When delta-Pd₂Al₃ ((112̄0) in-plane biaxial strain of +2%) is calculated with EAM (force field), the strain-induced change in total energy is -8.270 meV atom⁻¹ and the avg. in-plane stress (+ = tension) is -2.312 GPa. We ran r2SCAN+D3(BJ) on KBrF₂ (P6₃/mmc) and found that its electron band mass is 1.07 m_0. We ran PET-OMAD-S (machine-learned potential) on HfZr₃Ge₄Sb₄ (I4mm) and found that its bulk modulus K is 101 GPa. We ran vdW-DF3-opt2 on HfPt₂Cu (I4/mmm) and found that its E_form is -0.9 eV per atom. We ran r2SCAN meta-GGA on Pt₃Cu₂ (P3̄m1) and found that its volume per atom is 14 Å³/atom. When Pd₃Rh (Pm3̄m) (keeping the Pd₃Ag lattice) is calculated with LDA+SOC, the DOS near EF (about ±0.2 eV) is 2.006 states/eV per atom. When LaBiRuAlO₆ (R3) is calculated with rMGGAC, the DOS near EF (about ±0.2 eV) is 0.409 states/eV per atom, the DOS spin polarization near EF is -99.99 % and the maximum local spin moment is 0.749 Bohr magnetons. When La₃Bi₂S (Immm) is calculated with r2SCAN meta-GGA, the density is 7.244 g/cm3, the average nearest-neighbour interatomic distance is 3.155 Å, the lattice parameter a is 4.519 Å, the lattice constant b is 6.470 Å, the cell length c is 13.59 Å and the mean S-site bond distance (CN = 6) is 3.124 Å. When LaOs₂Al₂B (P4/mmm) is calculated with HSE06 hybrid DFT, the volume per atom is 17 Å³/atom. We ran PET-OMat-S (machine-learned potential) on ScTiNi4Al2 (P4/mmm) and found that its elastic modulus C44 is 74.36 GPa, its Poisson's ratio (Hill) is 0.329, its aggregate compressional wave velocity VP is 6.113 km/s, its aggregate shear-wave velocity VS is 3.087 km/s and its θD^el is 435.0 K. When Au₃Zn (P6₃/mmc) is calculated with HSE06 hybrid DFT, the DOS near EF (about ±0.2 eV) is 0.217 states/eV per atom. We ran HISS on InB₃N₄ (Cm) (remark: doubtful) and found that its hole effective mass (harmonic mean over directions) is 0.901 m_0. We ran r2SCAN meta-GGA on Al₃N₂P (P3m1) and found that its density is 2.919 g/cm3, its average nearest-neighbour interatomic distance is 1.965 Å, its lattice parameter a is 3.313 Å, its cell length c is 8.373 Å and its mean P-site bond distance (CN = 4) is 2.247 Å. We ran DFT (PBEsol) on Sn₂AsPS₆ (R3) and found that its hole effective mass (harmonic mean over directions) is 0.740 m_0. When Al₅N₂PAs₂ (R3m) is calculated with HSEsol, the computed electronic band gap is 0.0 eV. We ran DFT (PBEsol) on CuAu-ordered copper aluminum selenide and found that its computed min. direct gap is 0.667 eV. As measured, CuAlSe2 (I-42d) has a band gap of 2.6 eV.